First-principles data

According to DFT-PBEsol, MgZnScAl3O8 (R3m) has a mass density of 4.044 g/cm^3, a mean nearest-neighbour distance of 1.940 angstrom, a cell parameter a of 5.784 angstrom, a unit cell dimension c of 14.61 angstrom, an Al–neighbour distance averaged over the 6 closest atoms of 1.934 angstrom and a Sc–neighbour distance averaged over the 6 closest atoms of 2.068 angstrom.
According to DFT-PBEsol, Co6NiRuSi16 (Fm-3m) has a mass density of 5.159 g/cm^3, a mean nearest-neighbour distance of 2.313 angstrom, a cell parameter a of 10.74 angstrom, a Ni–neighbour distance averaged over the 8 closest atoms of 2.342 angstrom and a Ru–neighbour distance averaged over the 8 closest atoms of 2.405 angstrom.
At the DFT-PBE level, B2SbAs (P-4m2) shows a mass density of 5.616 g/cm^3, a mean nearest-neighbour distance of 2.160 angstrom, an As–neighbour distance averaged over the 4 closest atoms of 2.131 angstrom and a Sb–neighbour distance averaged over the 4 closest atoms of 2.250 angstrom.
According to DFT-PBEsol, pyrophanite (manganese metatitanate) (remark: not the ground state) has a mass density of 4.747 g/cm^3, a mean nearest-neighbour distance of 1.925 angstrom, a cell parameter a of 5.107 angstrom, a unit cell dimension c of 14.01 angstrom and a Mn–neighbour distance averaged over the 6 closest atoms of 2.142 angstrom. In experiments on it, the density is 4.54 g/cm³ (pyrophanite, specific gravity of mineral) and a = 5.155, c = 14.18 Å (pyrophanite, ilmenite type, 298 K, X-ray diffraction).
At the DFT-PBE level, Si4GeC3 (P-43m) shows a mass density of 3.567 g/cm^3, a mean nearest-neighbour distance of 2.005 angstrom, a cell parameter a of 4.686 angstrom, a Ge–neighbour distance averaged over the 4 closest atoms of 2.213 angstrom and a C–neighbour distance averaged over the 4 closest atoms of 1.975 angstrom.
According to DFT-PBEsol, Pb4TeS3 (Pm-3m) has a mass density of 7.820 g/cm^3, a mean nearest-neighbour distance of 3.034 angstrom, a cell parameter a of 6.069 angstrom, a S–neighbour distance averaged over the 6 closest atoms of 3.034 angstrom and a Te–neighbour distance averaged over the 6 closest atoms of 3.034 angstrom.
According to DFT-PBE, Cd2Zn2SnGeO8 (Pmm2) has a mass density of 6.291 g/cm^3, a mean nearest-neighbour distance of 2.016 angstrom, a cell parameter a of 3.219 angstrom, a unit cell dimension b of 6.189 angstrom, a unit cell dimension c of 8.943 angstrom and a Sn–neighbour distance averaged over the 6 closest atoms of 2.117 angstrom.
At the DFT-PBE level, Hf4TiCrN6 (Cmmm) shows a mass density of 11.22 g/cm^3, a mean nearest-neighbour distance of 2.168 angstrom, a cell parameter a of 4.462 angstrom, a unit cell dimension b of 13.35 angstrom, a unit cell dimension c of 4.463 angstrom and a Ti–neighbour distance averaged over the 6 closest atoms of 2.231 angstrom.
According to DFT-PBE, ferroelectric lithium metatantalate has a mass density of 7.225 g/cm^3, a mean nearest-neighbour distance of 1.956 angstrom, a cell parameter a of 5.193 angstrom, a unit cell dimension c of 13.93 angstrom and a Ta–neighbour distance averaged over the 3 closest atoms of 1.929 angstrom. Experimentally, LiTaO3 (R3c) has a density of 7.45 g/cm³ (3m, single crystal) and a = 5.151, c = 13.773 Å (single crystal, 298 K, near-stoichiometric composition).
At the DFT-PBEsol level, Mg2Si2AsP3 (C2) shows a mass density of 2.655 g/cm^3, a mean nearest-neighbour distance of 2.332 angstrom, a cell parameter a of 11.68 angstrom, a unit cell dimension b of 5.763 angstrom, a unit cell dimension c of 5.806 angstrom and a β (conventional cell) of 119.2 degrees.
According to DFT-PBEsol, Pb3SiSn4 (Cm) has a mass density of 6.661 g/cm^3, a mean nearest-neighbour distance of 2.767 angstrom, a cell parameter a of 15.37 angstrom, a unit cell dimension b of 4.623 angstrom, a unit cell dimension c of 8.007 angstrom and a β (conventional cell) of 99.84 degrees.
According to DFT-PBEsol, HfZrN2O (Cm) has a mass density of 8.824 g/cm^3, a mean nearest-neighbour distance of 2.106 angstrom, a cell parameter a of 13.49 angstrom, a unit cell dimension b of 3.266 angstrom, a unit cell dimension c of 8.167 angstrom and a β (conventional cell) of 100.0 degrees.
According to DFT-PBEsol, ZrHfO4 (I4_1/a) has a mass density of 8.438 g/cm^3, a mean nearest-neighbour distance of 2.060 angstrom, a cell parameter a of 5.048 angstrom, a unit cell dimension c of 10.31 angstrom and a Hf–neighbour distance averaged over the 4 closest atoms of 2.056 angstrom.
At the DFT-PBEsol level, cobalt(II) niobate (CoNb2O6) (C2/m) shows a mass density of 5.273 g/cm^3, a mean nearest-neighbour distance of 1.865 angstrom, a cell parameter a of 9.752 angstrom, a unit cell dimension b of 3.730 angstrom, a unit cell dimension c of 6.493 angstrom and a β (conventional cell) of 114.7 degrees. Experiment gives CoNb2O6 (Pbcn) a density of 5.56 g/cm³.
According to DFT-PBE, VNbO5 (Pmc2_1) has a mass density of 3.303 g/cm^3, a mean nearest-neighbour distance of 1.774 angstrom, a cell parameter a of 3.437 angstrom, a unit cell dimension b of 5.484 angstrom, a unit cell dimension c of 11.94 angstrom and a V–neighbour distance averaged over the 5 closest atoms of 1.829 angstrom.
At the DFT (r2SCAN) level, Zn2Sn2As3P (C2) shows a mass density of 5.268 g/cm^3, a mean nearest-neighbour distance of 2.451 angstrom, a cell parameter a of 13.02 angstrom, a unit cell dimension b of 5.816 angstrom, a unit cell dimension c of 5.803 angstrom and a β (conventional cell) of 116.4 degrees.
According to DFT-PBEsol, Si2GeO6 (C2) has a mass density of 3.170 g/cm^3, a mean nearest-neighbour distance of 1.639 angstrom, a cell parameter a of 8.665 angstrom, a unit cell dimension b of 4.932 angstrom, a unit cell dimension c of 5.511 angstrom and a β (conventional cell) of 90.65 degrees.
At the DFT-PBEsol level, NaLaZn2Cd2P4 (Pm) shows a mass density of 5.110 g/cm^3, a mean nearest-neighbour distance of 2.579 angstrom, a cell parameter a of 7.020 angstrom, a unit cell dimension b of 4.157 angstrom, a unit cell dimension c of 7.141 angstrom and a β (conventional cell) of 90.49 degrees.
At the DFT-PBE level, SnGe2Si5 (Pm) shows a mass density of 3.673 g/cm^3, a mean nearest-neighbour distance of 2.408 angstrom, a cell parameter a of 5.669 angstrom, a unit cell dimension b of 4.015 angstrom, a unit cell dimension c of 8.032 angstrom and a β (conventional cell) of 90.11 degrees.
At the DFT (r2SCAN) level, FeCu5PtNi (Amm2) shows a mass density of 10.77 g/cm^3, a mean nearest-neighbour distance of 2.517 angstrom, a cell parameter a of 4.216 angstrom, a unit cell dimension b of 5.094 angstrom, a unit cell dimension c of 9.010 angstrom and a Fe–neighbour distance averaged over the 12 closest atoms of 2.580 angstrom.
At the DFT-PBEsol level, ZrSnC2 (P-4m2) shows a mass density of 6.014 g/cm^3, a mean nearest-neighbour distance of 2.184 angstrom, a Zr–neighbour distance averaged over the 4 closest atoms of 2.179 angstrom and a Sn–neighbour distance averaged over the 4 closest atoms of 2.199 angstrom.
According to DFT-PBE, InGa3Al4P6As2 (Cm) has a mass density of 3.593 g/cm^3, a mean nearest-neighbour distance of 2.405 angstrom, a cell parameter a of 13.74 angstrom, a unit cell dimension b of 7.955 angstrom, a unit cell dimension c of 7.950 angstrom and a β (conventional cell) of 125.3 degrees.
At the DFT-PBE level, In6Ga4P6Sb3As (Pm) shows a mass density of 4.850 g/cm^3, a mean nearest-neighbour distance of 2.548 angstrom, a cell parameter a of 7.370 angstrom, a unit cell dimension b of 4.252 angstrom, a unit cell dimension c of 17.58 angstrom and a β (conventional cell) of 98.01 degrees.
At the DFT (r2SCAN) level, TaNb3O10 (Pm) shows a mass density of 4.274 g/cm^3, a cell parameter a of 5.547 angstrom, a unit cell dimension b of 3.550 angstrom, a unit cell dimension c of 12.23 angstrom, a β (conventional cell) of 90.01 degrees and a Ta–neighbour distance averaged over the 5 closest atoms of 1.928 angstrom.